First-principles data

Task: estimate the hybrid DFT (HSE06) result for O_N in the TiN(001)/a-HfO2/TiN(001) stack (interface 1, first electrode layer from the oxide, 5 titanium neighbours, N = 8.6×10¹³ cm⁻²) (remark: one site in one model; only its sign was checked against measurements).
Answer: shift in electron barrier height (positive if the EWF increases) -0.04 eV